DFT results

Formula & Theory & Remark & E_a relative to separately adsorbed reactants [eV] \\
\hline
reaction Mo(PhMe)* + O* → Mo(cyclo[C(CH2)CHCHCHCHCH])* + OH* on Mo(110) & rev-vdW-DF2 & this method missed its lab check; the barrier may be far too high, as the path may not begin at the reactant's lowest pose & 2.01 \\
the reaction CH2CH* + O* → C2H2* + OH* on Ru(10-15) & r²SCAN+rVV10//rev-vdW-DF2 & the same calculation in rev-vdW-DF2 missed its lab check & 1.41 \\